* a single Cu adatom at a B step (with a triangular microfacet), with Mn in every second site of its edge, of Cu(111): transition-state theory on PBEsol (remark: the same calculation in r2SCAN+rVV10 missed its lab check on barriers; the added element's arrangement is assumed; only a scale, as the barrier is under 3 kT) per-path rate constant for adatom hopping on the terrace at 100 °C 1.2e+11 s⁻¹, per-path rate constant for adatom hopping on the terrace at 250 °C 2.6e+11 s⁻¹, per-path rate constant for adatom hopping on the terrace at 400 °C 4.1e+11 s⁻¹
* a single Rh adatom at a B step (with a triangular microfacet), with Ge in every second site of its edge, of Rh(111): transition-state theory on RPBE with PBEsol's prefactor (remark: the same calculation in r2SCAN+rVV10 missed its lab check on barriers; the adatom is metastable, as it's lower once it enters or rearranges the surface; the added element's arrangement is assumed; only a scale, as the barrier is under 3 kT) per-path rate constant for adatom hopping on the terrace at 400 °C 1.1e+11 s⁻¹
* single Ru adatom at a close-packed step on vicinal Ir(100): transition-state theory on PBEsol with r2SCAN+rVV10's prefactor (remark: the same calculation in r2SCAN+rVV10 missed its lab check on barriers; functionals disagree on its spin) per-path rate constant for adatom hopping on the terrace at 25 °C 6e-07 s⁻¹, per-path rate constant for adatom hopping on the terrace at 100 °C 0.0035 s⁻¹, per-path rate constant for adatom hopping on the terrace at 250 °C 67 s⁻¹, per-path rate constant for adatom hopping on the terrace at 400 °C 16000 s⁻¹
* isolated Ti adatom at the A step of stepped Ru(0001) (square microfacet): transition-state theory on RPBE with PBEsol's prefactor (remark: the same calculation in r2SCAN+rVV10 missed its lab check on barriers) per-path rate constant for adatom hopping on the terrace at 25 °C 1.4e+07 s⁻¹, per-path rate constant for adatom hopping on the terrace at 100 °C 1.8e+08 s⁻¹, per-path rate constant for adatom hopping on the terrace at 250 °C 3.2e+09 s⁻¹, per-path rate constant for adatom hopping on the terrace at 400 °C 1.6e+10 s⁻¹